r2SCAN predicts that orthorhombic Sc2Pd8Zn2In3Ga [Immm, orthorhombic] has a DOS near EF (about ±0.4 eV) of 0.371 states/eV per atom and an energy of mixing ΔE_mix (reference states: ScPd4ZnGa2 and ScPd4ZnIn2, both in space group Immm) of 6.412 meV atom⁻¹.
LDA gives orthorhombic NbPtGe [Pnma, orthorhombic] a ΔHf of -0.6 eV atom⁻¹.
mBEEF gives the (001) surface of NiV2O6 [C2/c] (8.0 Å film) a largest on-site spin moment of 1.673 Bohr magnetons.
BLYP gives a (110) film of TiFe2Rh (about 8 Å thick, with osmium in place of the outermost iron) a vacuum work function of 4.1 eV.